Calculations on the reaction O-Cu(dmap)* + H2O → O-Cu(OH)* + Hdmap (co-reactant's ligand exchange; following O-H* + Cu(dmap)2 → O-Cu(dmap)* + Hdmap; the grafted Cu is bonded to one O and one OH of the surface; dmap = 1-dimethylamino-2-propoxo) on alpha-cristobalite SiO2 (101) surface, single silanol coverage 4.9 /nm² (1.63 nm² surface cell) with transition-state theory on HSE06-D3(BJ)//r2SCAN+rVV10 with a ωB97M-V cluster correction (remark: r2SCAN+rVV10 missed its lab check on barriers; the products lie above the transition state; the reference surface relaxed to a lower form) yield a log10(rate/s⁻¹) per free site from the gas at 1 Torr, 100 °C of -2.1, a log10(rate/s⁻¹) per free site from the gas at 1 Torr, 200 °C of -1.3, a log10(rate/s⁻¹) per free site from the gas at 1 Torr, 300 °C of -0.7, a log10(rate/s⁻¹) per free site from the gas at 1 Torr, 400 °C of -0.3, a log10(k/s⁻¹) from the adsorbed state at 100 °C of 0.3 and a log10(k/s⁻¹) from the adsorbed state at 200 °C of 2.9.